Simulation summary

Ba0.5Pb0.5Sn0.5Ti0.5O3/LaScO3 heterostructure on a (001) Ba0.5Pb0.5Sn0.5Ti0.5O3 substrate
functional: a dielectric-dependent hybrid + SOC
hole barrier from the first layer into the second: 0.261 eV
calculated first layer's gap: 4.089 eV
calculated second layer's gap: 6.184 eV

Al0.5Ga0.5N/Al0.625Ga0.375N heterostructure on a (0001) Al0.9375Ga0.0625N substrate
functional: HSE06 + SOC
remark: this method failed a lab check: barrier for holes
hole barrier from the first layer into the second: 0.143 eV

ZnSe0.9375Te0.0625/Ge heterostructure on a (110) Ge substrate
functional: HSE06 + SOC
hole barrier from the first layer into the second: -1.395 eV
calculated first layer's gap: 2.186 eV
calculated second layer's gap: 0.716 eV

β-Al0.25In0.25Ga1.5O3/β-Ga2O3 heterostructure on a (001) β-Al0.25Ga1.75O3 substrate
functional: a dielectric-dependent hybrid + SOC
remark: this method failed a lab check: barrier for holes
hole barrier from the first layer into the second: 0.008 eV

Ge/Hg0.0625Zn0.75Cd0.1875S0.25Se0.75 heterostructure on a (110) Ge substrate
functional: HSE06 + SOC
hole barrier from the first layer into the second: 1.500 eV
calculated first layer's gap: 0.716 eV
calculated second layer's gap: 2.007 eV

LaScO3/PbHf0.5Ge0.5O3 heterostructure on a (001) LaScO3 substrate
functional: a dielectric-dependent hybrid + SOC
hole barrier from the first layer into the second: -0.807 eV
calculated first layer's gap: 6.168 eV
calculated second layer's gap: 3.138 eV

LaAlO3/La0.5Y0.5AlO3 on LaAlO3(001)
functional: a dielectric-dependent hybrid + SOC
hole barrier from the first layer into the second: 0.127 eV
calculated first layer's gap: 5.680 eV
calculated second layer's gap: 6.616 eV

AlP0.75Sb0.25/Si0.125Ge0.875 heterostructure on a (110) Ge substrate
functional: HSE06 + SOC
hole barrier from the first layer into the second: -0.971 eV
calculated first layer's gap: 1.540 eV
calculated second layer's gap: 0.767 eV

Ba0.5Sr0.5TiO3/NaNb0.75Sb0.25O3 heterostructure on a (001) PbGeO3 substrate
functional: a dielectric-dependent hybrid + SOC
hole barrier from the first layer into the second: 0.723 eV
calculated first layer's gap: 3.304 eV
calculated second layer's gap: 3.966 eV

YScO3/Ba0.5Sr0.5Sn0.25Ge0.75O3 heterostructure on a (001) Na0.5Ag0.5TaO3 substrate
functional: a dielectric-dependent hybrid + SOC
hole barrier from the first layer into the second: 0.245 eV
calculated first layer's gap: 6.842 eV
calculated second layer's gap: 2.310 eV

In0.5Al0.125Ga0.375As0.8125P0.1875/Hg0.1875Zn0.4375Cd0.375S0.4375Se0.375Te0.1875 heterostructure on a (110) InP substrate
functional: HSE06 + SOC
hole barrier from the first layer into the second: 0.495 eV
calculated first layer's gap: 0.916 eV
calculated second layer's gap: 1.367 eV

LaGa0.25Sc0.75O3/BaTiO3 heterostructure on a (001) LaGa0.25Sc0.75O3 substrate
functional: a dielectric-dependent hybrid + SOC
hole barrier from the first layer into the second: -0.337 eV
calculated first layer's gap: 6.390 eV
calculated second layer's gap: 3.159 eV

β-Al0.25In0.5Ga1.25O3/β-Al0.75In0.25GaO3 heterostructure on a (010) β-Ga2O3 substrate
functional: a dielectric-dependent hybrid + SOC
remark: this method failed a lab check: barrier for holes
hole barrier from the first layer into the second: 0.139 eV

AlAs0.875Sb0.125/Ge heterostructure on a (110) GaAs substrate
functional: HSE06 + SOC
hole barrier from the first layer into the second: -0.952 eV
calculated first layer's gap: 1.599 eV
calculated second layer's gap: 0.711 eV

KTaO3/NaTa0.5Nb0.5O3 heterostructure on a (001) KTa0.25Nb0.75O3 substrate
functional: a dielectric-dependent hybrid + SOC
hole barrier from the first layer into the second: -0.145 eV
calculated first layer's gap: 3.768 eV
calculated second layer's gap: 3.544 eV

Al0.0625Ga0.9375As0.0625Sb0.9375/InP0.6875Sb0.3125 heterostructure on a (001) GaSb substrate
functional: HSE06 + SOC
hole barrier from the first layer into the second: 0.386 eV
calculated first layer's gap: 0.563 eV

SrTiO3/K0.5Na0.5NbO3 heterostructure on a (001) LSAT substrate
functional: a dielectric-dependent hybrid + SOC
hole barrier from the first layer into the second: 0.229 eV
calculated first layer's gap: 3.533 eV
calculated second layer's gap: 3.191 eV

Zn0.875Mg0.125S/GaAs0.1875P0.8125 heterostructure on a (110) Zn0.875Mg0.125S substrate
functional: HSE06 + SOC
hole barrier from the first layer into the second: -1.439 eV
calculated first layer's gap: 3.468 eV
calculated second layer's gap: 1.916 eV

GaAs0.5625Sb0.4375/ZnS0.4375Te0.5625 on GaAs0.5625Sb0.4375(110)
functional: HSE06 + SOC
hole barrier from the first layer into the second: 0.798 eV
calculated first layer's gap: 0.747 eV
calculated second layer's gap: 1.867 eV

Y0.5Bi0.5InO3/Ca0.5Pb0.5ZrO3 on Ca0.5Pb0.5ZrO3(001)
functional: a dielectric-dependent hybrid + SOC
hole barrier from the first layer into the second: -0.219 eV
calculated first layer's gap: 4.181 eV
calculated second layer's gap: 4.344 eV

Ba0.5Pb0.5Hf0.25Sn0.75O3/BiSc0.75Lu0.25O3 on BiSc0.75Lu0.25O3(001)
functional: a dielectric-dependent hybrid + SOC
hole barrier from the first layer into the second: -0.624 eV
calculated first layer's gap: 4.290 eV
calculated second layer's gap: 3.523 eV

β-Al0.25In0.25Ga1.5O3/β-AlIn0.5Ga0.5O3 heterostructure on a (−201) β-Ga2O3 substrate
functional: a dielectric-dependent hybrid + SOC
remark: this method failed a lab check: barrier for holes
hole barrier from the first layer into the second: -0.111 eV

In0.125Ga0.875N/Al0.5Ga0.5N on GaN(0001)
functional: HSE06 + SOC
remark: this method failed a lab check: barrier for holes
hole barrier from the first layer into the second: 0.468 eV

β-Al0.25In0.25Ga1.5O3/β-Al0.5Ga1.5O3 heterostructure on a (−201) β-Al0.5Ga1.5O3 substrate
functional: a dielectric-dependent hybrid + SOC
remark: this method failed a lab check: barrier for holes
hole barrier from the first layer into the second: 0.142 eV